First-principles data

With RPBE//r2SCAN+rVV10, we obtain for the reaction O-H* + O-Ta(NMe2)4* → (O)2Ta(NMe2)3* + HNMe2 (later ligand exchange; following O-H* + Ta(NMe2)5 → O-Ta(NMe2)4* + HNMe2; the grafted Ta is bonded to two O of the surface) on hydroxylated monoclinic ZrO2(001), with 7.5 bridging OH per nm² (1.07 nm² cell) (remark: not checked against measurements) a reaction energy to separated products at the most favourable site found of -0.93 eV and an energy change to the adsorbed products, before desorption of -1.19 eV.

With r2SCAN+rVV10, we obtain for the reaction GaEt3 → GaEt2* + Et* (dissociative adsorption) on bare α-Al2O3(0001) (lateral cell size 1.37 nm²) a zero-point correction to the adsorption energy of the unreacted molecule of 0.04 eV and a zero-point correction to the energy of reaction, from isolated reactants to the product of 0.01 eV.

Calculations on the first transition state in the aqueous cleavage of the Si-O bond of Si(OH)2-O in the ring Si(OH)2O(SiH2O)3 (a cluster model of SiO2) by two HF (3 further explicit waters, etchant at 1 mol/L, its parts already together, associative path; at this point: Si-F forms) with B3LYP-D4/C-PCM yield a length of the Si–O bond to the leaving group of 1.635 Å, a magnitude of the unstable-mode frequency of 131 cm-1, a forming Si–F bond distance of 2.146 Å and an angle θ between the incipient bond and the bond to the leaving group (LG) of 83 deg.

With PBEsol, we obtain for Fe interstitial migration in periclase (magnesium monoxide) (path: the lowest for long-range travel, charge 0) (remark: a rival form or path lies close; the supercell may bias an open shell's anisotropy; not checked against measurements) a lowest principal component of the activation elastic dipole tensor, transition state minus the orientation average of the ground state (positive if the crystal expands) of -2.8 eV, an intermediate principal component of the activation elastic dipole, saddle point minus orientation-averaged ground state (positive if it expands the crystal) of -2.2 eV and a largest principal value of the saddle-point elastic dipole tensor relative to the orientationally averaged ground-state dipole tensor (positive for lattice expansion) of 0.8 eV.